Simulation summary

With DFT-PBE, we obtain for Mg8Sc2Fe (P4/mmm) an a of 4.594 angstrom and a lattice constant c of 11.61 angstrom.